DFT results

Q: What does HSE06 on r2SCAN geometries give for the 24 Zn atoms in amorphous InGaZnO4 of low density (4.75 g/cm³) (defect-free, quenched sample 4) (remark: such values missed their lab check; a learned potential made the glass)?
A: The average absolute nuclear quadrupole coupling constant C_Q of ⁶⁷Zn across all sites is 27.6 MHz and the mean absolute ⁶⁷Zn quadrupolar coupling constant C_Q over the 22 sites coordinated by 4 O atoms is 25.6 MHz.

Q: What does PBEsol on rescaled r2SCAN geometries give for an unsupported 0.66-nm-thick nanosheet with (100) faces, made of CoSi in P2₁3 (12 atomic layers thick, both Co/Si surface layers 1.32 Å above the subsurface Co/Si layer as cut) (remark: functionals differ widely on its moments)?
A: The density of states at the Fermi level is 0.809 states/(eV atom).

Task: estimate the hybrid DFT (HSE06) result for AgCdSb in F-43m (r2SCAN structure) (remark: without dispersion, so weakly bound layers or chains may lie too far apart).
Answer: average Fermi velocity 9.88 ×10⁵ m/s

Task: estimate the optB88-vdW on rev-vdW-DF2 geometries result for an ordered monolayer of the thiol C7H8S (R-SH → RS* + ½ H2, R = benzyl) on bare Cu(111) (3.64 molecules per nm², 1 per cell) (remark: not checked against measurements; noisy by about 0.05 eV).
Answer: WF of the uncoated surface 5.08 eV

Q: What does DFT (r2SCAN) give for the Hᵢ–Hᵢ pair in HfZrO₄ in Pc (ordered alloy, ground-state structure in each charge state) (remark: the pair may not be bound; not checked against measurements)?
A: The relaxation volume in charge state +2 with the Fermi level at the valence band maximum is 4.2 Å^3, the relaxation volume ΔV_rel of the +2 charge state, Fermi energy at the conduction band edge is 8.4 Å^3, the ∂E^f/∂ε_biax, (001) plane, tensile ε > 0, q = +2, E_F = VBM is -77 meV/% and the formation energy change per unit tensile strain under [100] uniaxial stress, q = +2, E_F at the valence band maximum is -72 meV/%.

Q: What does r2SCAN+rVV10 give for the noncentrosymmetric orthorhombic Pca2₁ polymorph of HfO₂ ((001) growth plane, -3% biaxial strain)?
A: The mean Bader charge on Hf atoms is 2.72 e and the mean Bader charge on O atoms is -1.36 e.

Q: What does ωB97M-V//ωB97X-D3(BJ) give for dissociative electron attachment to gas-phase H₃PO₃ yielding PO(OH)₂⁻ + H (parent molecule: phosphonic acid) (remark: not checked against measurements)?
A: The reaction threshold energy from thermochemistry at 0 K is 1.47 eV.

Q: What does ωB97M-V//ωB97X-D3(BJ) give for gaseous Co(C2H4)2 (name: bis(ethylene)cobalt) (remark: not checked against measurements; spin-contaminated)?
A: The adiabatic electron affinity (AEA) is 0.26 eV and the vertical electron detachment energy of the anion is 0.76 eV.